DFT results

| Formula | Symmetry | System | Functional | Remark | Result |
|---|---|---|---|---|---|
| amorphous indium gallium oxide with an atomic In:Ga ratio of 1:2 | - | O atom (bonded to 1 In and 3 Ga; 3.86 Å from the defect) at an O vacancy holding two H (charge +2; as one H on metal and a hydroxyl; the missing O was bonded to 1 In and 2 Ga; nearest metals Ga at 1.8 Å, In at 2.1 Å, Ga at 2.2 Å, In at 3.3 Å and Ga at 3.6 Å) | r2SCAN | not checked against measurements; a learned potential made the glass; the structure isn't a minimum in HSE06; without the cell's charged background, about 0.2 eV higher per unit of positive charge; with the core hole its sign may differ | initial-state O 1s binding-energy shift (relative to its element's mean in the defect-free film) -0.11 eV; initial-state O 1s binding-energy shift (relative to the same atom without the defect) 0.03 eV |
| CHC* + O* -> C2* + OH* on W (110) | - | - | harmonic transition-state theory on optB88-vdW//rev-vdW-DF2 | the same calculation in rev-vdW-DF2 missed its lab check on barriers | log10 of the forward rate constant in s⁻¹ (200 °C, per site at unit coverages) -5.8; log10 of the forward rate constant in s⁻¹ (300 °C, per site at unit coverages) -2.5; log10 of the forward rate constant in s⁻¹ (400 °C, per site at unit coverages) -0.1; log10 of the backward rate constant in s⁻¹ (300 °C, per site at unit coverages) 7.4 |
| InGaZnO4 (amorphous, quench rate = 270 K/ps) | - | Ga atom (bonded to 5 O at 1.89 to 2.13 Å), undefected host, quenched structure no. 5 | r2SCAN with semicore states | such values missed their lab check; a learned potential made the glass | quadrupole coupling C_Q of ⁷¹Ga -23.6 MHz |
| gaseous ZrH2Cl | - | name: chlorodihydridozirconium | ωB97M-V//ωB97X-D3(BJ) | not checked against measurements; a ground state's spin is unsure | anion vertical detachment energy 1.22 eV |
| TiN (100), bare | - | reaction SiH2I2 → SiH2I* + I* at a full inhibitor layer of aniline (bound by aniline → C6H6N* + ½ H2; 4.5 per nm²), less one molecule per cell,, 10 Pa gas pressure, 1.78 nm² cell | transition-state theory on optB88-vdW//r2SCAN+rVV10 | not checked against measurements; an unconfirmed saddle; with estimated vibrations | Arrhenius activation energy of the reaction from the adsorbed state (400 °C) 0.47 eV; log10 of the rate constant of the reaction from the adsorbed state in s⁻¹ (400 °C) 9.8; log10 of the reverse rate constant in s⁻¹ (400 °C) 10.3; log10 of the forward rate per site in s⁻¹, ignoring the reverse reaction (400 °C) 3.0 |
| Al3 Os2 | No. 139 | antisite mixing between the sublattices, long-range order parameter 0.75, where 1 is ordered and 0 random, begun with parallel moments | r2SCAN on PBEsol geometries | some moments ended antiparallel, which may not be the lowest order; this functional tends to overestimate metals' moments | mean size of an atom's magnetic moment 0.02 μB; largest size of an atom's magnetic moment 1.41 μB |
| gaseous CFCl2Br⁻ | - | doublet, anion of: bromodichlorofluoromethane | ωB97X-D3(BJ) | - | zero-point energy 0.236 eV; lowest harmonic wavenumber 65 cm-1; highest harmonic wavenumber 1083 cm-1 |
| amorphous indium zinc oxide with an atomic In:Zn ratio of 2:1 | - | O atom (bonded to 3 In and 1 Zn; 3.31 Å from the defect) at an O vacancy (charge 0; the missing O was bonded to 3 In and 1 Zn; nearest metals In at 1.7 Å, Zn at 1.8 Å, In at 2.2 Å, In at 3.0 Å and In at 3.3 Å) | r2SCAN | such values missed their lab check; a learned potential made the glass; it may ionize in a larger cell | quadrupole coupling C_Q of ¹⁷O 4.15 MHz; field-gradient asymmetry η 0.70 |
| β-Si3N4(0001) with 6.0 OH and 6.0 NH per nm², carrying the product of Mo(CO)6 → Mo(CO)5* + CO | - | H2 adsorbed, 1.50 nm² cell | transition-state theory on rev-vdW-DF2//r2SCAN+rVV10 | not checked against measurements; the slab has a lower form | log10 of the rate constant of molecular desorption in s⁻¹ (450 °C) 13.1 |
| tetragonal (P42/nmc) HfO2 with La on 6.25% of the cation sites and Ta on 6.25% of the cation sites | - | stress-free, one quasi-random Hf28La2Ta2O64 cell | PBEsol | the same calculation in r2SCAN+rVV10 missed its lab check; the tetragonal cell is distorted, and is tetragonal only on average | energy relative to the polar Pca21 phase 37.7 meV per formula unit |
| antipolar orthorhombic (Pbca) HfO2 doped with 6.25 cat.% Si | - | +3% biaxial strain relative to the polar phase's (001) plane, lowest-energy orientation for this phase, one Hf30Si2O64 SQS cell | r2SCAN | not checked against measurements | energy relative to the monoclinic film 143.5 meV per formula unit |
| Al(C2H5)3 adsorbed on Al/Ni-terminated NiAl(110) | - | - | r2SCAN+rVV10//rev-vdW-DF2 | the same calculation in rev-vdW-DF2 missed its lab check | adsorption energy (negative if bound) -1.37 eV; formation energy (against Al(s), CH4(g) and H2(g)) 3.51 eV |
| β-Ga2O3 (C2/m) with Cl on 5.56% of the O sites (3.2×10²¹ cm⁻³) | - | periodic array of neutral dopants, site beside 3 Ga (1 of them tetrahedral), at the undoped r2SCAN lattice, no spin-orbit coupling | r2SCAN | not checked against measurements | theoretical band gap of the undoped host 2.965 eV |
| process HF + SiF3(OSiF3) → SiF4 + SiF3(OH) in the aqueous phase | - | in pure water, 1 M undissociated molecules, continuum solvation only | ωB97M-V/C-PCM//B3LYP-D4 | checked against only a few measurements | Gibbs energy of reaction at 25 °C -23.8 kJ/mol |
| molybdenum (Mo) | No. 229 | step running along [0-11] that results from misorientation towards (100) on the (211) surface, unreconstructed monolayer-high step modeled by a (833) vicinal slab with 9.9 Å terraces, at the Mo site having 10 neighbors within a radius of 3.25 Å | PBEsol | - | outward displacement from the bulk site (normal to the vicinal surface) -0.12 Å; mean change in its bond lengths from the bulk -1.3 %; centre of its occupied d states (relative to the Fermi level) -2.14 eV |
| the gas-phase dissociation SiHMe3 → SiHMe2 + CH3 | - | - | r2SCAN-D4//ωB97X-D3(BJ) | not checked against measurements | bond dissociation energy at 0 K 3.57 eV |
| polar orthorhombic (Pca21) ZrO2 with N on 3.12% of the anion sites and F on 3.12% of the anion sites | - | no external stress, supercell composition Zr32O60N2F2 | PBEsol | - | mean static permittivity (at fixed strain) 25.8; static permittivity along the long axis a (at fixed strain) 22.5; static permittivity along b (at fixed strain) 27.3; static permittivity along the polar axis c (at fixed strain) 27.5 |
| O_i near the SiO2/Si3N4 interface | - | 0.5 Å from interface 1 in a-Si3N4, bonded to 2 Si for q = +1 and to 2 Si for q = -2 | HSE06 | one site in one model | net spin moment (charge state 0) 0.00 μB; length of the O atom's shortest bond, to Si (charge state 0) 1.613 Å; intrinsic atomic orbital (IAO) charge of the O atom (charge state 0) -0.91 e |
| CoSi2 | Fm-3m | Si vacancy | r2SCAN | not checked against measurements; the vibrations may not be converged with the k-points | Vineyard attempt frequency 70 THz |
| the reaction Zn(C2H5)* → Zn* + C2H5* on Ir(111) | - | - | RPBE//rev-vdW-DF2 | this method puts whole depositions too far uphill | reaction energy (each species adsorbed separately) 0.22 eV |
| SiO2/4H-SiC(11-20) | - | C atom (bonded to 4 Si at 1.87 to 1.88 Å; 0.8 Å into the 4H-SiC from the interface) in a stack | HSE06 | one small model of the interface | intrinsic-atomic-orbital (IAO) charge of C (ground state) -1.15 e |
| the gas-phase reaction Sn(iPr)Cl3 → SnHCl3 + propene | - | - | transition-state theory on ωB97M-V//PBE0-D3(BJ) | not checked against measurements | log10 of the high-pressure rate constant in s⁻¹ (200 °C) -21.9; log10 of the high-pressure rate constant in s⁻¹ (300 °C) -15.7; log10 of the high-pressure rate constant in s⁻¹ (400 °C) -11.4 |
| gas-phase dissociative ionization e⁻ + SiMe(SiH3) → SiMe + SiH3⁺ + 2 e⁻ | - | - | CCSD(T)//ωB97X-D3(BJ) | not checked against measurements | thermochemical threshold energy at 0 K 10.66 eV |
| gas-phase dissociative ionization e⁻ + Al(OEt)2 → Al(OEt) + OEt⁺ (rearranged) + 2 e⁻ | - | - | ωB97M-V//ωB97X-D3(BJ) | not checked against measurements | thermochemical threshold energy at 0 K 8.73 eV |